Bi2Pt [I4/mmm], (100) surface, slab thickness = 8.5 Å
functional: PBE
near-Fermi-level density of states (DOS, window half-width ≈ 0.2 eV): 0.466 states/eV per atom

Ga5InTe5Se [Cm], 2D sheet, 1 monolayer
functional: LDA
remark: doubtful
EA: 4.02 eV